First-principles data

At the r²SCAN+rVV10 level, Li/Zr co-substituted wurtzite GaN with cation-site fractions of 12.5% Li and 25% Zr (zero stress, single Ga30Zr12Li6N48 SQS, monodomain state) (remark: this method missed its lab check) shows a piezoelectric constant d33 of 27.5 pm/V, a piezoelectric constant d31 of -9.2 pm/V, a piezoelectric constant d15 of -3.0 pm/V and a piezoelectric constant d33,f of a clamped film (along c) of 16.13 pm/V.

At the HSE06 level, Sc-substituted wurtzite GaN (41.7% of all cation sites) with substitution limited to every second c-plane cation layer (fully relaxed Ga28Sc20N48 supercell, single-domain) (remark: the same calculation in r2SCAN+rVV10 missed its lab check) shows a piezoelectric constant d33 of 9.7 pm/V, a piezoelectric constant d31 of -3.8 pm/V, a piezoelectric constant d15 of -4.3 pm/V and a piezoelectric constant d33,f of a clamped film (along c) of 5.88 pm/V.

According to PBEsol, Lu-substituted wurtzite AlN (25% cation-site substitution) (zero stress, single Al36Lu12N48 SQS, monodomain state) (remark: the same calculation in r2SCAN+rVV10 missed its lab check) has a piezoelectric constant d33 of 14.9 pm/V, a piezoelectric constant d31 of -6.0 pm/V, a piezoelectric constant d15 of -3.6 pm/V and a piezoelectric constant d33,f of a clamped film (along c) of 8.76 pm/V.

At the LDA level, w-Al0.67Sc0.33N:(Si,C) with Si substituting 2.08% of cations and C substituting 2.08% of anions (zero stress, single Al31Sc16SiCN47 SQS, monodomain state) (remark: the same calculation in r2SCAN+rVV10 missed its lab check) shows a piezoelectric constant d33 of 32.4 pm/V, a piezoelectric constant d31 of -11.5 pm/V, a piezoelectric constant d15 of -2.5 pm/V and a piezoelectric constant d33,f of a clamped film (along c) of 15.34 pm/V.

At the LDA level, w-Al0.75Sc0.25N:(Be,O) with Be substituting 4.17% of cations and O substituting 4.17% of anions (zero stress, single Al34Sc12Be2N46O2 SQS, monodomain state) (remark: the same calculation in r2SCAN+rVV10 missed its lab check) shows a piezoelectric constant d33 of 20.7 pm/V, a piezoelectric constant d31 of -7.5 pm/V, a piezoelectric constant d15 of -2.6 pm/V and a piezoelectric constant d33,f of a clamped film (along c) of 11.67 pm/V.

At the PBEsol level, gallium-doped ZrO2 in the polar Pca2_1 phase, Ga on 6.25% of cation sites with compensating V_O on 1.56% of O sites (zero stress, single Zr30Ga2O63 SQS, single domain, axis 1 ∥ long axis, axis 3 ∥ P (fluorite reference)) (remark: not checked against measurements) shows a piezoelectric constant d33 of -1.6 pm/V, a piezoelectric constant d31 of -1.5 pm/V, a piezoelectric constant d32 of -4.3 pm/V, a piezoelectric constant d15 of -3.7 pm/V, a piezoelectric constant d24 of 16.0 pm/V and a piezoelectric constant d33,f of a clamped film (along c) of -3.49 pm/V.

According to PBEsol, Gd,Ti-codoped polar orthorhombic (Pca2_1) ZrO2 with Gd on 12.5% and Ti on 6.25% of the cation sites and compensating vacancies on 3.12% of the O sites (zero stress, single Zr26Gd4Ti2O62 SQS, single domain, axis 1 ∥ long axis, axis 3 ∥ P (fluorite reference)) (remark: not checked against measurements; the polar phase is strongly distorted) has a piezoelectric constant d33 of -1.2 pm/V, a piezoelectric constant d31 of -0.4 pm/V, a piezoelectric constant d32 of -0.9 pm/V, a piezoelectric constant d15 of 0.9 pm/V, a piezoelectric constant d24 of 12.1 pm/V and a piezoelectric constant d33,f of a clamped film (along c) of -1.70 pm/V.

At the r²SCAN+rVV10 level, wurtzite-structure Al0.83Sc0.17N with 12.5% anion-site occupancy by oxygen and 4.17% charge-compensating metal-site vacancies (zero stress, single Al38Sc8N42O6 SQS, monodomain state) (remark: this method missed its lab check) shows a piezoelectric constant d33 of 14.3 pm/V, a piezoelectric constant d31 of -5.6 pm/V, a piezoelectric constant d15 of -2.7 pm/V and a piezoelectric constant d33,f of a clamped film (along c) of 8.86 pm/V.